First-principles data

| Formula | Symmetry | Case | Method | Volume [A^3/atom] |
|---|---|---|---|---|
| LaRuIrGa₂ | I4̄m2 | - | r2SCAN+SOC | 18.8 |
| Ba3CaS4 | P4/mmm | - | PET-OMAD-S+D3(BJ) (machine-learned potential) | 28.8 |
| ordered Mg₀.₇₅Hg₀.₂₅Se | Pm3̄m | - | HSE06 hybrid DFT | 21.4 |
| Cs2PtF6 | Fm-3m | - | DFT (PBEsol) | 20.0 |
| HgSc₄As₄Se | R3m | uniaxial strain ε = -3% along [112̄0] | DFT (PBEsol) | 27.6 |
| ordered Mg₀.₅Zn₀.₅O | Pmc2₁ | - | Hartree-Fock | 12.0 |
| zinc oxide | P6₃mc | biaxially strained by +1% in the (112̄0) plane | r2SCAN0 | 11.7 |
| MgLuNO | P4/mmm | - | DFT-LDA | 11.4 |